r2SCAN on r2SCAN+rVV10 geometries run on Pca2_1 HfO2 (011) slab in vacuum (8 cation layers), spontaneous polarization along c, positive termination takes up 1 NH2⁻ and negative termination 1 H⁺, both per 37 Å² (remark: not checked against measurements; sensitive to the arrangement of H) finished: vacuum level at the polarization's positive face minus that at its negative face = 0.98 eV
r2SCAN+rVV10 run on a free-standing (100) film of 6 cation layers cut from polar orthorhombic (Pca21) Hf0.5Zr0.5O2, polar axis c, Hf and Zr in alternate planes, with 3 H2O taken up on each face per 26 Å² cell (remark: not checked against measurements; some molecules are loosely bound and turn easily; sensitive to the arrangement of H) finished: vacuum level at the polarization's positive face minus that at its negative face = -1.30 eV, change in ionisation energy from the bare film (from the bulk band edge, mean of both faces) = -1.98 eV
r2SCAN on r2SCAN+rVV10 geometries run on Pca2_1 ZrO2 (001) slab in vacuum (6 cation layers), [001] polar axis, 1×2 in-plane cell, 1 OH⁻ per 53 Å² cell bound to the positive side, each balanced by one H⁺ bound to the negative side (remark: not checked against measurements; sensitive to the arrangement of H) finished: vacuum level at the polarization's positive face minus that at its negative face = 1.21 eV